DFT results

With HSE06+D3, we obtain for C5H4N2O2 [#11] (uniaxial [010] strain of -2%) (remark: doubtful) a CBM effective mass of 2.75 mₑ.
Calculations on Ge6SnSSe6 [#160] with GGA-PBEsol yield a cell volume per atom of 22.1 A^3/atom.